When the surface reaction HCOOH(ads) → CHOH(ads) + O(ads) on Ru(10-15) precovered with 1.8 ethylcyclopentadienyl groups per nm² (1.69 nm² cell) is calculated with optB88-vdW//rev-vdW-DF2 (remark: the same calculation in rev-vdW-DF2 missed its lab check on clean surfaces' barriers; an adsorbed state may be short-lived), the energy barrier for the surface reaction from the adsorbed initial state is 0.82 eV.
When the dissociation of adsorbed HI into adsorbed H and I on Mo(110) with 8.9 preadsorbed Cl atoms per nm² (1.12 nm² cell) is calculated with r2SCAN+rVV10//rev-vdW-DF2 (remark: the same calculation in rev-vdW-DF2 missed its lab check on clean surfaces' barriers; the layer rearranges into a higher form than its reference, and a lower one may exist; the barrier may be too low, as DFT didn't follow the whole path), the energy barrier for the surface reaction from the adsorbed initial state is 0.51 eV, the activation barrier for the back reaction starting from separately adsorbed products is 1.52 eV and the TS energy vs. gas-phase reactant is 0.27 eV.
When the reaction CH3NH2* → CH3NH* + H* on Al-terminated Ni2Al3(10-11) is calculated with rev-vdW-DF2 (remark: this method missed its lab check), the energy barrier for the surface reaction from the adsorbed initial state is 0.81 eV and the TS energy vs. gas-phase reactant is -0.50 eV.
We ran r2SCAN+rVV10//rev-vdW-DF2 on the reaction SiCl2N(C(CH3)(NCH3))(CH3)* → SiClN(C(CH3)(NCH3))(CH3)* + Cl* on Co/Si-terminated CoSi2(110) (remark: the same calculation in rev-vdW-DF2 missed its lab check) and found that its energy barrier for the surface reaction from the adsorbed initial state is 0.47 eV.